Calculated properties

Q: What does HSE06 ΔSCF on r²SCAN+rVV10 geometries give for a surface As atom (bonded to 2 Ga, and to O of the adsorbate; 1.2 Å above the adsorbate-free surface's top heavy atom) beside intact adsorbed O2 on bare GaAs (110) substrate (adsorbate coverage of 0.74 per nm²) (remark: its lab check passed, but had no case like this; a bond of the surface opens)?
A: The core-level As 3d5/2 binding-energy shift (relative to the substrate's own line) is 0.79 eV.